Crystal & Space group & System & Functional & Remark & Result \\
\hline
intermetallic PdNi & R-3m, no. 166 & (11-20) surface, 5.4 Å film & DFT (PBEsol) & - & average DOS within approximately ±0.2 eV of the Fermi level 1.879 states/eV per atom; spin polarization near the Fermi level -84.39 %; maximum spin magnetic moment on a single atom 0.955 μB \\
intermetallic InBi & P4/nmm, no. 129 & - & PW91 & doubtful & average Fermi velocity 6.658 10⁵ m/s \\
barium sulfide (BaS2) & Cmcm, no. 63 & (001) surface, 6.0 Å film & PBE+D3(BJ) & - & theoretical Eg (direct) 1.972 eV \\
GeSi2C2Sn & P3m1 & - & MACE-MPA-0 (machine-learned potential) & - & second-order elastic constant C44 45.52 GPa \\
Zn2SnSiN4 & Pc, no. 7 & - & PW91 & - & conduction-band effective mass 0.18 m_0 \\
Al5Ga3Te4Se4 & - & neutral Ga-on-Se antisite (Ga_Se) (site 1 of 3) in a sheet, 32-atom cell, from the pure elements & DFT (PBEsol) & - & E_f 3.17 eV \\
rutile-type SiO2 & - & (001) surface, 8.1 Å film & DFT (PBE) & - & average nearest-neighbor distance 1.702 Å; slab thickness d between the centres of the outermost atoms 7.000 Å; shortest interatomic contact 1.666 Å \\
Ru & - & (0001) film, about 9 Å thick, with Mo for the outermost Ru & PBEsol+SOC & - & average DOS within approximately ±0.2 eV of the Fermi level 0.914 states/eV per atom \\